DFT results

crystal & space group & system & theory & remark & result \\
\hline
the gas-phase reaction Ti(iPr)(OMe)3 → Ti(OMe)3 + iPr & - & - & a collision-limit estimate on ωB97M-V//PBE0-D3(BJ) & not checked against measurements & log₁₀ of the upper-bound high-pressure-limit rate coefficient in s⁻¹ at 200 °C -0.5; log₁₀ of the upper-bound high-pressure-limit rate coefficient in s⁻¹ at 300 °C 3.3; log₁₀ of the upper-bound high-pressure-limit rate coefficient in s⁻¹ at 400 °C 6.0 \\
Ru on free-standing pristine 1L 1H-WSe$_2$ under +4% biaxial strain (tensile) & - & where it lands, in a periodic sheet of 81 atoms & HSE06+rVV10 on r2SCAN+rVV10 geometries & - & highest occupied molecular orbital (HOMO) energy with respect to the vacuum on the atom's side of the sheet -5.07 eV; absolute LUMO level on the vacuum scale, atom side -4.01 eV \\
TiCr$_2$ & Fd$\bar{3}$m, #227 & r2SCAN structure & HSE06 + Boltzmann transport with a constant mean free path & not checked against measurements & relative resistivity change in a transverse magnetic field (orbital effect, averaged over three axes, B times mean free path of 100 T nm) 0.46 %; relative resistivity change in a transverse magnetic field (orbital effect, averaged over three axes, B times mean free path of 1000 T nm) 21 %; orbital Δρ$_∥$/ρ$_0$ averaged over three axes at Bℓ = 100 T·nm 0.087 %; orbital Δρ$_∥$/ρ$_0$ averaged over three axes at Bℓ = 1000 T·nm 3.3 % \\
Te–Os pair (neutral atoms, isolated) & - & lowest electronic state found, relative to the separate atoms & scalar-relativistic LDA & not checked against measurements; lacks spin-orbit coupling, which matters here & V(r = 2 Å) -2.200 eV; V(r = 2.2 Å) -4.267 eV \\
cubic dysprosium sesquioxide & - & interstitial carbon, in the growth that favours it most, with chemical potentials relative to the elements of 0 eV for C & r2SCAN with HSE06 band edges & a lower state may be missing; an unsure finite-size correction; the guest's 4f shell is frozen; not checked against measurements & formation energy at the VBM for charge state +4 -5.75 eV \\
W substituting for Si at the coincidence interface of tetragonal WSi2(110) with N-terminated TiN(111) & - & substituting for Si 0.2 Å from the interface plane, towards the TiN, one antisite atom per 0.71 nm², matched at 4:9 surface cells, rotated by 0.2°, TiN strained by 1.2% and 0.4% & r2SCAN & not checked against measurements; an idealized interface, with no sites tried inside the TiN & E$_{seg}$ vs. substitutional solute in bulk WSi$_2$ (E$_{seg}$ < 0: segregation favored) -3.06 eV \\
zinc-blende Ge$_{0.5}$Si$_{0.5}$ & - & nickel replacing silicon, ordered model, neutral & r2SCAN + T-matrix & not checked against measurements; rough, as its electronic state depends on the k-points; the real, disordered material conducts heat much less well & ν$_{res}$ for phonon scattering 0.96 THz \\
AlN(0001), with NH2 on three in four of the top Al atoms and NH3 on the rest & - & methoxo(methyl)bis(methylcyclopentadienyl)hafnium adsorbed, 1.00 nm² cell, gas at 10 Pa & transition-state theory on rev-vdW-DF2//r2SCAN+rVV10 & not checked against measurements; the polar slab has an unscreened field & log10 of the equilibrium fractional coverage of the molecular (non-dissociated) precursor state at 250 °C, ignoring its reactions -8.0 \\